Relaxed structures from a DFT study of Al on Ta's site at the 1/2⟨111⟩ 71° mixed dislocation in Ta (Im-3m)

They can include metastable forms and reference structures, such as a clean host or a free molecule. Learned potentials proposed many of the starting structures, and made any amorphous part.

The defect in the dipole's cell (AlTa413), relaxed in PBEsol with the first 222 atoms held:
414
Lattice="30.8487 0 -0.4737 1.2608 27.9065 0.4453 0 0 8.5265" pbc="T T T"
Ta 18.21 3.347 -0.18
Ta 26.488 3.178 -0.105
Ta 22.396 5.496 -0.124
Ta 30.56 5.538 -0.113
Ta 26.447 7.771 -0.126
Ta 18.468 7.927 -0.065
Ta 30.692 1.021 -0.037
Ta 14.782 10.532 0.032
Ta 7.152 10.682 0.148
Ta 10.999 13.112 0.087
Ta 7.092 15.407 0.147
Ta 3.541 8.005 0.234
Ta 10.897 8.396 0.165
Ta 4.018 3.467 0.433
Ta 8.194 5.916 0.442
Ta 8.321 1.388 0.553
Ta 16.731 1.161 0.71
Ta 12.544 3.618 0.685
Ta 20.988 3.244 0.791
Ta 25.112 5.465 0.83
Ta 16.938 5.655 0.817
Ta 29.119 7.811 0.797
Ta 29.246 3.231 0.864
Ta 21.11 7.844 0.857
Ta 17.312 10.373 0.935
Ta 13.34 8.198 1.018
Ta 13.573 13.009 0.996
Ta 13.613 17.757 0.997
Ta 9.647 20.142 1.04
Ta 5.534 22.376 1.026
Ta 13.698 22.417 1.038
Ta 9.606 24.735 1.019
Ta 5.402 26.893 0.951
Ta 6.077 8.172 1.098
Ta 9.707 10.812 1.052
Ta 5.829 12.969 1.112
Ta 9.69 15.467 1.05
Ta 5.74 17.719 1.105
Ta 13.751 26.983 1.077
Ta 2.086 10.318 1.183
Ta 2.459 5.63 1.303
Ta 2.677 1.157 1.415
Ta 6.875 3.611 1.431
Ta 11.108 1.388 1.567
Ta 15.388 3.482 1.689
Ta 11.217 5.923 1.664
Ta 23.741 3.183 1.763
Ta 27.831 5.48 1.782
Ta 19.676 5.563 1.765
Ta 23.771 7.785 1.788
Ta 15.867 8.04 1.885
Ta 8.526 8.387 1.937
Ta 8.203 26.988 1.936
Ta 12.26 10.707 1.957
Ta 8.401 13.1 2.016
Ta 12.291 15.434 1.957
Ta 8.356 17.796 2.011
Ta 12.322 20.127 1.968
Ta 8.263 22.433 1.974
Ta 12.353 24.729 1.994
Ta 4.626 10.489 2.079
Ta 16.543 26.885 2.065
Ta 0.925 7.888 2.187
Ta 1.184 3.33 2.306
Ta 5.258 5.752 2.266
Ta 5.515 1.293 2.397
Ta 9.711 3.66 2.478
Ta 13.907 1.295 2.568
Ta 26.488 3.178 2.737
Ta 18.21 3.347 2.662
Ta 22.396 5.496 2.718
Ta 30.56 5.538 2.73
Ta 14.147 5.773 2.69
Ta 26.447 7.771 2.716
Ta 30.692 1.021 2.806
Ta 18.468 7.927 2.778
Ta 14.782 10.532 2.874
Ta 10.998 13.112 2.929
Ta 10.988 17.809 2.925
Ta 10.982 22.448 2.926
Ta 6.848 24.683 2.892
Ta 10.978 27.022 2.926
Ta 10.897 8.396 3.007
Ta 7.152 10.682 2.99
Ta 7.092 15.407 2.989
Ta 6.974 20.103 2.959
Ta 3.541 8.005 3.076
Ta 4.018 3.467 3.275
Ta 8.194 5.916 3.284
Ta 8.321 1.388 3.396
Ta 12.544 3.618 3.527
Ta 16.731 1.161 3.552
Ta 20.988 3.244 3.633
Ta 29.119 7.81 3.639
Ta 29.246 3.231 3.706
Ta 25.112 5.465 3.672
Ta 16.938 5.655 3.659
Ta 21.11 7.844 3.699
Ta 17.312 10.373 3.777
Ta 13.573 13.009 3.838
Ta 13.613 17.757 3.839
Ta 5.402 26.893 3.793
Ta 6.078 8.172 3.94
Ta 13.341 8.199 3.86
Ta 9.707 10.812 3.894
Ta 9.69 15.466 3.893
Ta 5.74 17.719 3.947
Ta 9.647 20.142 3.882
Ta 5.534 22.376 3.869
Ta 13.698 22.417 3.88
Ta 9.606 24.735 3.861
Ta 13.751 26.983 3.919
Ta 2.086 10.318 4.026
Ta 5.829 12.969 3.954
Ta 2.459 5.63 4.145
Ta 2.677 1.157 4.257
Ta 6.875 3.611 4.273
Ta 11.108 1.388 4.409
Ta 15.388 3.482 4.531
Ta 11.216 5.923 4.506
Ta 23.74 3.183 4.605
Ta 27.831 5.48 4.624
Ta 19.676 5.563 4.607
Ta 23.771 7.785 4.63
Ta 15.867 8.04 4.727
Ta 8.527 8.387 4.779
Ta 12.26 10.707 4.799
Ta 12.291 15.434 4.799
Ta 12.322 20.127 4.81
Ta 8.263 22.433 4.816
Ta 12.353 24.729 4.836
Ta 8.203 26.988 4.778
Ta 4.626 10.489 4.921
Ta 8.401 13.1 4.858
Ta 8.356 17.796 4.853
Ta 16.543 26.885 4.907
Ta 0.925 7.888 5.029
Ta 1.184 3.33 5.148
Ta 5.258 5.752 5.108
Ta 5.515 1.293 5.239
Ta 9.711 3.66 5.32
Ta 13.907 1.295 5.41
Ta 18.21 3.347 5.504
Ta 14.147 5.773 5.532
Ta 30.692 1.021 5.648
Ta 26.488 3.178 5.58
Ta 22.396 5.496 5.561
Ta 30.56 5.538 5.572
Ta 26.447 7.771 5.558
Ta 18.468 7.927 5.62
Ta 14.782 10.532 5.716
Ta 6.848 24.683 5.734
Ta 10.897 8.396 5.849
Ta 7.152 10.682 5.833
Ta 10.999 13.113 5.771
Ta 7.092 15.407 5.831
Ta 10.988 17.809 5.767
Ta 6.974 20.103 5.801
Ta 10.982 22.448 5.768
Ta 10.978 27.022 5.768
Ta 3.541 8.005 5.918
Ta 4.018 3.467 6.117
Ta 8.194 5.916 6.127
Ta 8.321 1.388 6.238
Ta 16.731 1.161 6.394
Ta 12.544 3.618 6.369
Ta 20.988 3.244 6.476
Ta 29.246 3.231 6.548
Ta 25.112 5.465 6.514
Ta 16.938 5.655 6.501
Ta 21.11 7.843 6.541
Ta 29.119 7.811 6.482
Ta 17.312 10.373 6.619
Ta 5.402 26.893 6.635
Ta 13.341 8.198 6.702
Ta 9.707 10.812 6.736
Ta 13.573 13.009 6.68
Ta 9.69 15.467 6.735
Ta 13.613 17.757 6.681
Ta 9.647 20.142 6.724
Ta 5.534 22.376 6.711
Ta 13.698 22.417 6.722
Ta 9.606 24.735 6.703
Ta 6.077 8.172 6.782
Ta 5.829 12.969 6.796
Ta 5.74 17.719 6.789
Ta 13.751 26.983 6.761
Ta 2.086 10.318 6.868
Ta 2.459 5.63 6.987
Ta 2.677 1.157 7.099
Ta 6.875 3.611 7.115
Ta 11.108 1.388 7.251
Ta 11.217 5.923 7.347
Ta 23.741 3.183 7.447
Ta 15.388 3.482 7.373
Ta 19.676 5.563 7.45
Ta 27.831 5.48 7.467
Ta 23.771 7.785 7.473
Ta 15.867 8.04 7.57
Ta 8.527 8.387 7.621
Ta 12.26 10.707 7.641
Ta 12.291 15.434 7.642
Ta 8.203 26.988 7.62
Ta 8.401 13.1 7.7
Ta 8.356 17.796 7.695
Ta 12.322 20.127 7.653
Ta 8.263 22.433 7.659
Ta 12.353 24.729 7.678
Ta 16.543 26.885 7.75
Ta 4.626 10.49 7.763
Ta 0.925 7.888 7.871
Ta 1.184 3.33 7.99
Ta 5.258 5.752 7.95
Ta 5.515 1.293 8.081
Ta 9.712 3.66 8.162
Ta 13.907 1.295 8.252
Ta 14.147 5.772 8.374
Ta 10.988 17.809 8.61
Ta 6.974 20.103 8.643
Ta 10.982 22.448 8.611
Ta 6.848 24.683 8.577
Ta 10.978 27.022 8.611
Ta 22.343 0.923 -0.162
Ta 30.353 10.198 -0.191
Ta 30.255 14.959 -0.194
Ta 22.481 10.155 -0.083
Ta 26.402 12.449 -0.135
Ta 22.524 14.908 -0.084
Ta 18.66 12.713 -0.027
Ta 14.873 15.332 0.027
Ta 19.146 22.259 0.091
Ta 3.277 12.803 0.209
Ta 23.575 24.26 0.228
Ta 19.371 26.746 0.202
Ta 27.768 26.518 0.371
Ta 28.005 22.032 0.505
Ta 25.115 0.886 0.832
Ta 25.106 10.105 0.832
Ta 29.001 12.516 0.772
Ta 25.097 14.794 0.83
Ta 28.915 17.263 0.778
Al 25.134 19.425 0.753
Ta 21.219 12.581 0.882
Ta 17.432 15.198 0.938
Ta 21.308 17.387 0.874
Ta 17.616 19.987 0.977
Ta 1.241 24.454 0.961
Ta 1.698 19.913 1.145
Ta 21.95 22.124 1.054
Ta 17.889 24.564 1.091
Ta 1.956 15.121 1.18
Ta 22.198 26.601 1.185
Ta 26.387 24.227 1.305
Ta 30.581 26.624 1.365
Ta 30.87 22.167 1.502
Ta 19.554 1.023 1.69
Ta 27.737 10.119 1.746
Ta 27.687 14.827 1.742
Ta 31.45 17.436 1.676
Ta 27.888 0.924 1.824
Ta 19.88 10.25 1.843
Ta 23.804 12.479 1.798
Ta 19.973 15.05 1.846
Ta 23.818 17.19 1.8
Ta 27.508 19.581 1.829
Ta 16.119 12.862 1.906
Ta 16.213 17.661 1.91
Ta 20.226 19.873 1.861
Ta 4.066 24.587 1.927
Ta 4.319 20.022 2.04
Ta 16.415 22.352 1.99
Ta 4.511 15.28 2.083
Ta 24.911 21.941 2.101
Ta 20.717 24.42 2.068
Ta 0.727 12.643 2.15
Ta 24.986 26.514 2.192
Ta 29.232 24.306 2.338
Ta 30.255 14.957 2.649
Ta 22.343 0.926 2.679
Ta 30.352 10.199 2.652
Ta 26.404 12.45 2.707
Ta 26.386 17.119 2.697
Ta 22.779 19.708 2.67
Ta 29.996 19.758 2.651
Ta 22.481 10.154 2.759
Ta 18.66 12.714 2.814
Ta 22.513 14.884 2.765
Ta 18.783 17.538 2.816
Ta 2.572 26.761 2.818
Ta 14.873 15.332 2.869
Ta 14.983 20.069 2.897
Ta 2.794 22.283 2.928
Ta 19.153 22.255 2.934
Ta 3.148 17.598 3.046
Ta 15.106 24.669 2.965
Ta 19.37 26.747 3.044
Ta 3.278 12.803 3.052
Ta 23.561 24.278 3.073
Ta 27.767 26.521 3.21
Ta 27.922 22 3.342
Ta 29.002 12.514 3.612
Ta 28.923 17.256 3.614
Ta 25.219 19.525 3.554
Ta 25.115 0.888 3.675
Ta 25.106 10.104 3.675
Ta 21.218 12.579 3.728
Ta 25.091 14.807 3.671
Ta 21.323 17.384 3.715
Ta 17.433 15.198 3.78
Ta 17.624 19.986 3.813
Ta 1.241 24.454 3.803
Ta 21.958 22.12 3.894
Ta 17.889 24.565 3.935
Ta 1.955 15.122 4.023
Ta 1.69 19.91 3.986
Ta 22.192 26.609 4.027
Ta 26.382 24.243 4.134
Ta 30.577 26.62 4.206
Ta 30.852 22.17 4.342
Ta 19.552 1.025 4.532
Ta 31.45 17.432 4.521
Ta 27.737 10.119 4.588
Ta 23.804 12.478 4.64
Ta 27.69 14.821 4.59
Ta 23.84 17.203 4.639
Ta 27.888 0.923 4.667
Ta 19.879 10.248 4.685
Ta 16.119 12.861 4.748
Ta 19.974 15.054 4.689
Ta 27.539 19.541 4.707
Ta 20.216 19.868 4.702
Ta 16.212 17.661 4.751
Ta 16.417 22.352 4.831
Ta 4.065 24.586 4.769
Ta 4.511 15.279 4.925
Ta 4.315 20.023 4.883
Ta 20.717 24.418 4.91
Ta 0.728 12.643 4.991
Ta 24.903 21.983 4.958
Ta 24.984 26.516 5.035
Ta 29.226 24.302 5.178
Ta 22.343 0.925 5.522
Ta 30.354 10.197 5.493
Ta 30.256 14.96 5.491
Ta 26.369 17.117 5.546
Ta 22.749 19.702 5.53
Ta 30.002 19.757 5.499
Ta 22.481 10.155 5.602
Ta 26.402 12.451 5.55
Ta 22.517 14.897 5.595
Ta 18.66 12.713 5.658
Ta 14.874 15.331 5.711
Ta 18.779 17.535 5.655
Ta 14.982 20.069 5.739
Ta 2.571 26.759 5.659
Ta 2.794 22.283 5.771
Ta 19.156 22.257 5.774
Ta 15.107 24.669 5.807
Ta 3.279 12.802 5.894
Ta 3.15 17.597 5.889
Ta 23.56 24.282 5.917
Ta 19.37 26.746 5.887
Ta 27.769 26.522 6.054
Ta 27.951 22 6.197
Ta 25.114 0.887 6.518
Ta 25.106 10.104 6.515
Ta 29.001 12.514 6.453
Ta 25.097 14.81 6.518
Ta 28.91 17.26 6.464
Ta 25.139 19.517 6.47
Ta 21.218 12.58 6.57
Ta 17.434 15.2 6.622
Ta 21.313 17.383 6.566
Ta 1.239 24.452 6.644
Ta 17.62 19.985 6.656
Ta 21.96 22.126 6.739
Ta 1.696 19.909 6.836
Ta 17.885 24.565 6.776
Ta 1.956 15.12 6.864
Ta 22.196 26.607 6.872
Ta 26.386 24.236 6.978
Ta 30.582 26.625 7.049
Ta 30.862 22.164 7.184
Ta 19.554 1.022 7.374
Ta 27.738 10.119 7.431
Ta 27.696 14.805 7.424
Ta 31.445 17.437 7.362
Ta 27.888 0.923 7.509
Ta 19.88 10.251 7.527
Ta 23.802 12.478 7.483
Ta 19.975 15.05 7.531
Ta 23.825 17.211 7.489
Ta 20.196 19.87 7.545
Ta 16.119 12.861 7.59
Ta 16.211 17.662 7.594
Ta 27.477 19.564 7.562
Ta 4.066 24.586 7.611
Ta 4.317 20.023 7.723
Ta 16.415 22.352 7.674
Ta 20.715 24.419 7.748
Ta 0.727 12.644 7.835
Ta 4.512 15.28 7.767
Ta 24.932 21.943 7.817
Ta 24.986 26.51 7.88
Ta 29.238 24.308 8.018
Ta 29.976 19.758 8.337
Ta 26.381 17.106 8.387
Ta 22.721 19.721 8.373
Ta 18.775 17.533 8.501
Ta 2.573 26.76 8.501
Ta 14.98 20.069 8.581
Ta 2.796 22.285 8.612
Ta 15.107 24.669 8.649
Ta 3.147 17.598 8.73

The defect in the dipole's cell (AlTa413), relaxed in PBEsol with the first 219 atoms held:
414
Lattice="30.8487 0 -0.4737 1.2608 27.9065 0.4453 0 0 8.5265" pbc="T T T"
Ta 18.21 3.347 -0.18
Ta 30.353 10.195 -0.191
Ta 26.488 3.178 -0.105
Ta 22.396 5.496 -0.124
Ta 30.56 5.538 -0.113
Ta 26.447 7.771 -0.126
Ta 18.468 7.927 -0.065
Ta 30.692 1.021 -0.037
Ta 14.782 10.532 0.032
Ta 7.152 10.682 0.148
Ta 10.999 13.112 0.087
Ta 7.092 15.407 0.147
Ta 3.541 8.005 0.234
Ta 10.897 8.396 0.165
Ta 3.28 12.8 0.208
Ta 4.018 3.467 0.433
Ta 8.194 5.916 0.442
Ta 8.321 1.388 0.553
Ta 12.544 3.618 0.685
Ta 20.988 3.244 0.791
Ta 25.112 5.465 0.83
Ta 16.938 5.655 0.817
Ta 29.119 7.811 0.797
Ta 29.246 3.231 0.864
Ta 21.11 7.844 0.857
Ta 13.34 8.198 1.018
Ta 9.647 20.142 1.04
Ta 5.534 22.376 1.026
Ta 9.606 24.735 1.019
Ta 5.402 26.893 0.951
Ta 6.077 8.172 1.098
Ta 9.707 10.812 1.052
Ta 5.829 12.969 1.112
Ta 9.69 15.467 1.05
Ta 5.74 17.719 1.105
Ta 13.751 26.983 1.077
Ta 2.086 10.318 1.183
Ta 2.459 5.63 1.303
Ta 2.677 1.157 1.415
Ta 6.875 3.611 1.431
Ta 11.108 1.388 1.567
Ta 15.388 3.482 1.689
Ta 11.217 5.923 1.664
Ta 23.741 3.183 1.763
Ta 27.831 5.48 1.782
Ta 19.676 5.563 1.765
Ta 23.771 7.785 1.788
Ta 15.867 8.04 1.885
Ta 8.526 8.387 1.937
Ta 4.061 24.584 1.924
Ta 8.203 26.988 1.936
Ta 12.26 10.707 1.957
Ta 8.401 13.1 2.016
Ta 8.356 17.796 2.011
Ta 4.319 20.026 2.043
Ta 8.263 22.433 1.974
Ta 12.353 24.729 1.994
Ta 4.626 10.489 2.079
Ta 4.515 15.278 2.082
Ta 0.925 7.888 2.187
Ta 1.184 3.33 2.306
Ta 5.258 5.752 2.266
Ta 5.515 1.293 2.397
Ta 9.711 3.66 2.478
Ta 13.907 1.295 2.568
Ta 26.488 3.178 2.737
Ta 18.21 3.347 2.662
Ta 22.396 5.496 2.718
Ta 30.56 5.538 2.73
Ta 14.147 5.773 2.69
Ta 26.447 7.771 2.716
Ta 30.353 10.195 2.651
Ta 30.692 1.021 2.806
Ta 18.468 7.927 2.778
Ta 2.568 26.757 2.815
Ta 14.782 10.532 2.874
Ta 10.998 13.112 2.929
Ta 10.988 17.809 2.925
Ta 10.982 22.448 2.926
Ta 6.848 24.683 2.892
Ta 10.978 27.022 2.926
Ta 10.897 8.396 3.007
Ta 7.152 10.682 2.99
Ta 7.092 15.407 2.989
Ta 3.157 17.596 3.046
Ta 6.974 20.103 2.959
Ta 3.541 8.005 3.076
Ta 3.28 12.8 3.051
Ta 4.018 3.467 3.275
Ta 8.194 5.916 3.284
Ta 8.321 1.388 3.396
Ta 12.544 3.618 3.527
Ta 20.988 3.244 3.633
Ta 29.119 7.81 3.639
Ta 29.246 3.231 3.706
Ta 25.112 5.465 3.672
Ta 16.938 5.655 3.659
Ta 21.11 7.844 3.699
Ta 5.402 26.893 3.793
Ta 6.078 8.172 3.94
Ta 13.341 8.199 3.86
Ta 9.707 10.812 3.894
Ta 9.69 15.466 3.893
Ta 5.74 17.719 3.947
Ta 9.647 20.142 3.882
Ta 5.534 22.376 3.869
Ta 9.606 24.735 3.861
Ta 13.751 26.983 3.919
Ta 2.086 10.318 4.026
Ta 5.829 12.969 3.954
Ta 2.459 5.63 4.145
Ta 2.677 1.157 4.257
Ta 6.875 3.611 4.273
Ta 11.108 1.388 4.409
Ta 15.388 3.482 4.531
Ta 11.216 5.923 4.506
Ta 23.74 3.183 4.605
Ta 27.831 5.48 4.624
Ta 19.676 5.563 4.607
Ta 23.771 7.785 4.63
Ta 15.867 8.04 4.727
Ta 8.527 8.387 4.779
Ta 12.26 10.707 4.799
Ta 8.263 22.433 4.816
Ta 4.061 24.584 4.767
Ta 12.353 24.729 4.836
Ta 8.203 26.988 4.778
Ta 4.626 10.489 4.921
Ta 8.401 13.1 4.858
Ta 4.515 15.278 4.924
Ta 8.356 17.796 4.853
Ta 4.319 20.026 4.885
Ta 0.925 7.888 5.029
Ta 1.184 3.33 5.148
Ta 5.258 5.752 5.108
Ta 5.515 1.293 5.239
Ta 9.711 3.66 5.32
Ta 13.907 1.295 5.41
Ta 18.21 3.347 5.504
Ta 14.147 5.773 5.532
Ta 30.353 10.195 5.493
Ta 30.692 1.021 5.648
Ta 26.488 3.178 5.58
Ta 22.396 5.496 5.561
Ta 30.56 5.538 5.572
Ta 26.447 7.771 5.558
Ta 18.468 7.927 5.62
Ta 14.782 10.532 5.716
Ta 6.848 24.683 5.734
Ta 2.568 26.757 5.657
Ta 10.897 8.396 5.849
Ta 7.152 10.682 5.833
Ta 10.999 13.113 5.771
Ta 7.092 15.407 5.831
Ta 10.988 17.809 5.767
Ta 6.974 20.103 5.801
Ta 10.982 22.448 5.768
Ta 10.978 27.022 5.768
Ta 3.541 8.005 5.918
Ta 3.28 12.8 5.893
Ta 3.157 17.596 5.889
Ta 4.018 3.467 6.117
Ta 8.194 5.916 6.127
Ta 8.321 1.388 6.238
Ta 12.544 3.618 6.369
Ta 20.988 3.244 6.476
Ta 29.246 3.231 6.548
Ta 25.112 5.465 6.514
Ta 16.938 5.655 6.501
Ta 21.11 7.843 6.541
Ta 29.119 7.811 6.482
Ta 5.402 26.893 6.635
Ta 13.341 8.198 6.702
Ta 9.707 10.812 6.736
Ta 9.69 15.467 6.735
Ta 9.647 20.142 6.724
Ta 5.534 22.376 6.711
Ta 9.606 24.735 6.703
Ta 6.077 8.172 6.782
Ta 5.829 12.969 6.796
Ta 5.74 17.719 6.789
Ta 13.751 26.983 6.761
Ta 2.086 10.318 6.868
Ta 2.459 5.63 6.987
Ta 2.677 1.157 7.099
Ta 6.875 3.611 7.115
Ta 11.108 1.388 7.251
Ta 11.217 5.923 7.347
Ta 23.741 3.183 7.447
Ta 15.388 3.482 7.373
Ta 19.676 5.563 7.45
Ta 27.831 5.48 7.467
Ta 23.771 7.785 7.473
Ta 15.867 8.04 7.57
Ta 8.527 8.387 7.621
Ta 12.26 10.707 7.641
Ta 4.061 24.584 7.609
Ta 8.203 26.988 7.62
Ta 8.401 13.1 7.7
Ta 8.356 17.796 7.695
Ta 4.319 20.026 7.727
Ta 8.263 22.433 7.659
Ta 12.353 24.729 7.678
Ta 4.626 10.49 7.763
Ta 4.515 15.278 7.767
Ta 0.925 7.888 7.871
Ta 1.184 3.33 7.99
Ta 5.258 5.752 7.95
Ta 5.515 1.293 8.081
Ta 9.712 3.66 8.162
Ta 13.907 1.295 8.252
Ta 14.147 5.772 8.374
Ta 2.568 26.757 8.5
Ta 10.988 17.809 8.61
Ta 6.974 20.103 8.643
Ta 10.982 22.448 8.611
Ta 6.848 24.683 8.577
Ta 10.978 27.022 8.611
Ta 3.157 17.596 8.731
Ta 22.34 0.925 -0.154
Ta 30.252 14.964 -0.194
Ta 22.484 10.151 -0.087
Ta 26.408 12.459 -0.135
Ta 22.515 14.868 -0.095
Ta 18.655 12.703 -0.034
Ta 19.207 22.226 0.085
Ta 19.39 26.724 0.204
Ta 23.583 24.274 0.285
Ta 27.785 26.541 0.377
Ta 27.982 22.028 0.525
Ta 16.739 1.152 0.708
Ta 25.113 0.895 0.838
Ta 25.11 10.105 0.831
Ta 29.003 12.522 0.77
Ta 25.098 14.808 0.823
Ta 28.906 17.264 0.773
Ta 25.037 19.563 0.832
Ta 17.311 10.369 0.934
Ta 21.219 12.563 0.879
Ta 17.416 15.188 0.93
Ta 21.268 17.327 0.866
Ta 17.617 19.984 0.947
Ta 13.57 13.009 0.995
Ta 13.606 17.76 0.991
Ta 13.703 22.425 1.035
Ta 1.247 24.451 0.964
Ta 1.689 19.905 1.147
Ta 22.104 22.032 1.077
Ta 17.927 24.542 1.092
Ta 1.956 15.124 1.182
Ta 22.195 26.595 1.2
Ta 26.426 24.274 1.321
Ta 30.593 26.63 1.368
Ta 30.86 22.161 1.505
Ta 19.553 1.021 1.694
Ta 27.739 10.124 1.745
Ta 27.684 14.839 1.745
Ta 31.444 17.443 1.68
Ta 27.892 0.931 1.826
Ta 19.879 10.243 1.841
Ta 23.807 12.472 1.794
Ta 19.955 15.012 1.843
Ta 23.82 17.173 1.78
Ta 27.481 19.571 1.82
Ta 20.202 19.837 1.793
Ta 16.112 12.857 1.902
Ta 16.201 17.662 1.899
Ta 12.286 15.434 1.954
Ta 12.323 20.131 1.963
Ta 16.433 22.351 1.981
Ta 20.758 24.387 2.077
Ta 16.562 26.876 2.065
Ta 0.727 12.645 2.151
Ta 25.052 22.02 2.234
Ta 24.986 26.53 2.212
Ta 29.261 24.322 2.352
Ta 30.252 14.965 2.647
Ta 22.717 19.648 2.607
Ta 29.964 19.758 2.644
Ta 22.341 0.929 2.688
Ta 26.41 12.458 2.705
Ta 22.512 14.882 2.748
Ta 26.36 17.149 2.71
Ta 22.485 10.15 2.756
Ta 18.655 12.702 2.811
Ta 18.765 17.521 2.795
Ta 14.865 15.332 2.865
Ta 14.98 20.079 2.887
Ta 19.202 22.231 2.925
Ta 2.793 22.277 2.93
Ta 15.123 24.667 2.963
Ta 19.384 26.732 3.045
Ta 23.577 24.291 3.117
Ta 27.784 26.54 3.219
Ta 27.98 22.031 3.369
Ta 16.737 1.154 3.55
Ta 29.003 12.521 3.612
Ta 28.912 17.261 3.616
Ta 25.112 0.895 3.681
Ta 25.111 10.105 3.673
Ta 21.222 12.564 3.721
Ta 25.099 14.806 3.671
Ta 21.286 17.338 3.706
Ta 25.095 19.534 3.686
Ta 17.31 10.367 3.777
Ta 13.569 13.008 3.836
Ta 17.419 15.193 3.772
Ta 13.606 17.761 3.833
Ta 17.609 19.983 3.791
Ta 1.247 24.451 3.806
Ta 22.045 22.084 3.922
Ta 13.702 22.425 3.876
Ta 17.923 24.545 3.934
Ta 1.956 15.123 4.024
Ta 1.686 19.906 3.989
Ta 22.193 26.599 4.041
Ta 26.419 24.269 4.162
Ta 30.592 26.629 4.21
Ta 30.858 22.162 4.347
Ta 19.552 1.02 4.537
Ta 31.447 17.44 4.523
Ta 27.74 10.122 4.587
Ta 23.806 12.473 4.637
Ta 27.686 14.842 4.588
Ta 23.807 17.178 4.62
Ta 27.891 0.93 4.667
Ta 19.879 10.244 4.684
Ta 16.113 12.858 4.745
Ta 19.957 15.02 4.676
Ta 16.199 17.66 4.737
Ta 27.503 19.567 4.669
Ta 20.193 19.841 4.652
Ta 12.287 15.433 4.796
Ta 12.32 20.131 4.806
Ta 16.43 22.356 4.822
Ta 20.746 24.399 4.915
Ta 16.56 26.877 4.908
Ta 0.727 12.644 4.993
Ta 25.001 22.008 5.071
Ta 24.983 26.525 5.054
Ta 29.257 24.319 5.195
Ta 22.34 0.926 5.53
Ta 26.408 12.457 5.545
Ta 30.251 14.965 5.49
Ta 22.662 19.642 5.488
Ta 29.976 19.758 5.494
Ta 22.484 10.15 5.597
Ta 22.516 14.887 5.595
Ta 26.349 17.147 5.559
Ta 18.757 17.522 5.647
Ta 18.655 12.701 5.654
Ta 14.865 15.332 5.707
Ta 14.976 20.078 5.727
Ta 19.194 22.235 5.774
Ta 2.792 22.277 5.771
Ta 15.119 24.668 5.805
Ta 19.384 26.732 5.889
Ta 23.568 24.281 5.958
Ta 27.781 26.538 6.062
Ta 27.979 22.024 6.213
Ta 16.739 1.151 6.392
Ta 25.113 0.895 6.523
Ta 25.111 10.104 6.516
Ta 29.002 12.522 6.455
Ta 25.105 14.791 6.507
Ta 28.904 17.267 6.46
Ta 25.034 19.531 6.543
Ta 17.31 10.369 6.619
Ta 21.218 12.563 6.564
Ta 17.419 15.188 6.614
Ta 21.278 17.35 6.553
Ta 17.582 19.983 6.631
Ta 1.248 24.45 6.648
Ta 13.569 13.008 6.679
Ta 13.604 17.761 6.676
Ta 13.701 22.425 6.719
Ta 1.69 19.906 6.831
Ta 22.041 22.044 6.768
Ta 17.922 24.544 6.774
Ta 1.956 15.123 6.866
Ta 22.193 26.591 6.886
Ta 26.424 24.264 7.004
Ta 30.592 26.628 7.052
Ta 30.859 22.163 7.19
Ta 19.553 1.017 7.379
Ta 27.739 10.123 7.429
Ta 27.684 14.841 7.43
Ta 31.442 17.441 7.365
Ta 27.891 0.93 7.509
Ta 19.879 10.243 7.525
Ta 23.805 12.47 7.478
Ta 19.963 15.035 7.523
Ta 23.807 17.155 7.464
Ta 27.461 19.571 7.512
Ta 20.153 19.849 7.479
Ta 16.113 12.857 7.587
Ta 12.286 15.434 7.638
Ta 16.194 17.658 7.584
Ta 12.317 20.132 7.647
Ta 16.425 22.356 7.667
Ta 0.725 12.645 7.835
Ta 20.767 24.372 7.76
Ta 16.562 26.875 7.751
Ta 25.047 22.021 7.91
Ta 24.985 26.521 7.896
Ta 29.26 24.32 8.038
Al 22.636 19.574 8.282
Ta 29.966 19.76 8.33
Ta 26.345 17.151 8.399
Ta 14.864 15.331 8.549
Ta 18.75 17.523 8.48
Ta 14.975 20.079 8.576
Ta 2.793 22.277 8.614
Ta 15.122 24.666 8.648
